At the DFT-PBEsol level, rhombohedral La2GaTe (space group R-3m) shows a cell volume per atom of 31.3 Å³ per atom. At the DFT-HSE06 level, rhombohedral Ga6AlAs6Sb (space group R3m) shows a calculated Eg^dir of 0.518 eV. At the DFT (LDA) level, trigonal NbPt4Se8Te2 (space group P3m1) (external pressure of 2 GPa) shows a calculated band gap of 0.00 eV. At the BLYP level, orthorhombic MgZn3STe3 (space group Amm2) shows a calculated Eg^dir of 0.574 eV. According to DFT-HSE06, rhombohedral Co2AgSn4 (space group R-3m) has a cell volume per atom of 19.4 Å³ per atom. At the DFT-r2SCAN level, tetragonal sodium lanthanum titanate (space group P4/mmm) (external pressure of 7.5 GPa) shows a calculated Eg^dir of 2.709 eV. According to DFT-PBEsol, orthorhombic La4GeAsSe2 (space group Cmmm) has a cell volume per atom of 28.1 Å³ per atom. At the DFT-HSE06 level, tetragonal Nb6WPd (space group I4/mmm) shows a minimum optical phonon frequency ω_min at the Γ point (imaginary modes negative) of 120.0 cm-1.